Calculated properties

1. InGa2AlO6 (C2/c), (001) surface, 10.4 Å film: HSE mean nearest-neighbour (NN) spacing 1.839 Å, separation of the film's two opposite outermost atomic planes 9.697 Å, shortest interatomic distance 1.730 Å
2. Mg2PtAg3O6(010) (C2/m, no. 12), 13.8-Å-thick slab: r²SCAN mean nearest-neighbour (NN) spacing 2.012 Å, separation of the film's two opposite outermost atomic planes 12.15 Å, shortest interatomic distance 1.958 Å
3. Sc8Te(10-10) (P-62m, no. 189), 7.2-Å-thick slab: r²SCAN mean nearest-neighbour (NN) spacing 3.002 Å, separation of the film's two opposite outermost atomic planes 5.412 Å, shortest interatomic distance 2.885 Å
4. TiNb2Ru3(10-10) (P-3m1, no. 164), 3.8-Å-thick slab: r²SCAN mean nearest-neighbour (NN) spacing 2.433 Å, separation of the film's two opposite outermost atomic planes 2.332 Å, shortest interatomic distance 2.315 Å
5. ordered Ga2Se1.5Te1.5(010) (Cm, no. 8), 4.0-Å-thick slab: HSE mean nearest-neighbour (NN) spacing 2.401 Å, separation of the film's two opposite outermost atomic planes 3.664 Å, shortest interatomic distance 2.306 Å
6. Y2Ag2Sn(100) (P4/mbm, no. 127), 15.2-Å-thick slab: r²SCAN mean nearest-neighbour (NN) spacing 2.901 Å, separation of the film's two opposite outermost atomic planes 13.93 Å, shortest interatomic distance 2.764 Å
7. Pt5In (Cmmm), (010) surface, 6.0 Å film: r²SCAN mean nearest-neighbour (NN) spacing 2.761 Å, separation of the film's two opposite outermost atomic planes 3.853 Å, shortest interatomic distance 2.759 Å
8. Ni4Zn3Ge(100) (I4/mmm, no. 139), 7.7-Å-thick slab: r²SCAN mean nearest-neighbour (NN) spacing 2.415 Å, separation of the film's two opposite outermost atomic planes 6.265 Å, shortest interatomic distance 2.331 Å
9. BaCo2Si2, film with its surfaces parallel to the (101) planes, ≈11-Å-thick layer with the outermost Si substituted by As, indices in the ordered crystal's lattice basis: GGA-PBEsol mean nearest-neighbour (NN) spacing 2.418 Å, thickness excluding van der Waals radii 10.16 Å, distance from a substituent to the closest unsubstituted atom of the slab 2.216 Å
10. Mg3Sc3CuGe2 (P-62m), (10-10) surface, 18.1 Å film: r²SCAN mean nearest-neighbour (NN) spacing 2.716 Å, separation of the film's two opposite outermost atomic planes 16.73 Å, shortest interatomic distance 2.622 Å
11. Hf5C4N(100) (C2/m, no. 12), 14.1-Å-thick slab: r²SCAN mean nearest-neighbour (NN) spacing 2.203 Å, separation of the film's two opposite outermost atomic planes 12.74 Å, shortest interatomic distance 2.079 Å
12. BaSrPt (P3m1), (11-20) surface, 6.6 Å film: r²SCAN mean nearest-neighbour (NN) spacing 2.944 Å, separation of the film's two opposite outermost atomic planes 4.506 Å, shortest interatomic distance 2.901 Å
13. Ti2RhC(11-20) (R-3m, no. 166), 7.4-Å-thick slab: r²SCAN mean nearest-neighbour (NN) spacing 2.188 Å, separation of the film's two opposite outermost atomic planes 6.017 Å, shortest interatomic distance 2.039 Å
14. ZnO(100) (Pbca, no. 61), 8.2-Å-thick slab: HSE mean nearest-neighbour (NN) spacing 1.887 Å, separation of the film's two opposite outermost atomic planes 5.847 Å, shortest interatomic distance 1.840 Å
15. Fe4Co3 (I4/mmm), (100) surface, 7.0 Å film: r²SCAN mean nearest-neighbour (NN) spacing 2.398 Å, separation of the film's two opposite outermost atomic planes 5.678 Å, shortest interatomic distance 2.368 Å
16. PtCuAl4(001) (C2/m, no. 12), 14.1-Å-thick slab: r²SCAN mean nearest-neighbour (NN) spacing 2.475 Å, separation of the film's two opposite outermost atomic planes 12.85 Å, shortest interatomic distance 2.418 Å
17. MgC2(100) (P42/mnm, no. 136), 3.9-Å-thick slab: HSE mean nearest-neighbour (NN) spacing 1.538 Å, separation of the film's two opposite outermost atomic planes 2.876 Å, shortest interatomic distance 1.252 Å
18. La4RuIr(100) (Cmmm, no. 65), 4.7-Å-thick slab: r²SCAN mean nearest-neighbour (NN) spacing 2.769 Å, separation of the film's two opposite outermost atomic planes 3.538 Å, shortest interatomic distance 2.750 Å
19. CsClF6(11-20) (R-3m, no. 166), 11.4-Å-thick slab: r²SCAN mean nearest-neighbour (NN) spacing 1.956 Å, separation of the film's two opposite outermost atomic planes 11.35 Å, shortest interatomic distance 1.751 Å
20. Li2CuSn2, film with its surfaces parallel to the (001) planes, ~10 Å thick, outermost Li replaced by Ag: GGA-PBEsol mean nearest-neighbour (NN) spacing 2.624 Å, thickness excluding van der Waals radii 7.810 Å, distance from a substituent to the closest unsubstituted atom of the slab 2.653 Å
21. ordered W0.5Mo0.5Ru3(10-11) (P-3m1, no. 164), 8.3-Å-thick slab: r²SCAN mean nearest-neighbour (NN) spacing 2.574 Å, separation of the film's two opposite outermost atomic planes 6.497 Å, shortest interatomic distance 2.473 Å
22. K3BP2 (C2/c), (110) surface, 18.5 Å film: HSE mean nearest-neighbour (NN) spacing 2.449 Å, separation of the film's two opposite outermost atomic planes 16.89 Å, shortest interatomic distance 1.762 Å
23. Sc2Ni3Zn(10-10) (P63/mmc, no. 194), 8.6-Å-thick slab: r²SCAN mean nearest-neighbour (NN) spacing 2.494 Å, separation of the film's two opposite outermost atomic planes 7.233 Å, shortest interatomic distance 2.303 Å
24. PtBi2 (Pnnm), (100) surface, 11.2 Å film: r²SCAN mean nearest-neighbour (NN) spacing 2.704 Å, separation of the film's two opposite outermost atomic planes 10.74 Å, shortest interatomic distance 2.654 Å
25. Sc2RuGeSi(010) (C2/m, no. 12), 4.0-Å-thick slab: r²SCAN mean nearest-neighbour (NN) spacing 2.482 Å, separation of the film's two opposite outermost atomic planes 2.657 Å, shortest interatomic distance 2.325 Å
26. Rh3Sn4, (100) film, about 12 Å thick, with Ni for the outermost Rh: GGA-PBEsol mean nearest-neighbour (NN) spacing 2.570 Å, thickness excluding van der Waals radii 10.68 Å, distance from a substituent to the closest unsubstituted atom of the slab 2.488 Å
27. Nb6Mo5Al(001) (Immm, no. 71), 20.3-Å-thick slab: r²SCAN mean nearest-neighbour (NN) spacing 2.737 Å, separation of the film's two opposite outermost atomic planes 18.20 Å, shortest interatomic distance 2.638 Å
28. HfTiMoNi(110) (F-43m, no. 216), 6.6-Å-thick slab: r²SCAN mean nearest-neighbour (NN) spacing 2.641 Å, separation of the film's two opposite outermost atomic planes 4.493 Å, shortest interatomic distance 2.580 Å
29. BaIr2In5(100) (Immm, no. 71), 4.3-Å-thick slab: r²SCAN mean nearest-neighbour (NN) spacing 2.728 Å, separation of the film's two opposite outermost atomic planes 2.478 Å, shortest interatomic distance 2.627 Å
30. CaMgCu (Pbcm), (100) surface, 17.1 Å film: GGA-PBEsol mean nearest-neighbour (NN) spacing 2.813 Å, separation of the film's two opposite outermost atomic planes 15.27 Å, shortest interatomic distance 2.705 Å
31. PdIn2, film with its surfaces parallel to the (111) planes, ~7 Å thick, outermost In replaced by Al: GGA-PBEsol mean nearest-neighbour (NN) spacing 2.638 Å, thickness excluding van der Waals radii 4.115 Å, distance from a substituent to the closest unsubstituted atom of the slab 2.618 Å
32. ordered GaAs0.4Sb0.6(100) (I-4m2, no. 119), 6.3-Å-thick slab: HSE mean nearest-neighbour (NN) spacing 2.555 Å, separation of the film's two opposite outermost atomic planes 4.858 Å, shortest interatomic distance 2.453 Å